Computed values

Ti2FeB2 [P4/mbm] by r²SCAN → magnetization M 0.00 μB/atom